formula	symmetry	theory	remark	enthalpy of formation [eV atom⁻¹]
InSb5Te9	P3m1	r2SCAN meta-GGA	doubtful: it includes the strain energy of another functional's geometry	-0.17
Mg₄Hf₃ZrCu₃AgIn₄	R3m, No. 160	DFT (PBEsol)	-	-0.08
ZrTi2Se6	C2/m	vdW-DF3-opt1	doubtful: it includes the strain energy of another functional's geometry	-1.20
MgMn5Se6	P-62m	DFT (PBEsol)	-	-0.35
La₃ScCo₄Ge₂Si₂	I4mm, No. 107	r2SCAN meta-GGA	-	-0.60
AuAlClBr₃	P1, No. 1	DFT-LDA	doubtful: it includes the strain energy of another functional's geometry	-0.99
ordered Mg₀.₈Zn₀.₂Se	I4̄m2, No. 119	HSE06 hybrid DFT	-	-1.30
Pt3TeSe3S2	Cm	HSE06+D3(BJ)	doubtful: it includes the strain energy of another functional's geometry	-0.44